[r2SCAN+rVV10] Cs₂Br₃Cl₃ (Pmc2₁): calculated band gap = 2.70 eV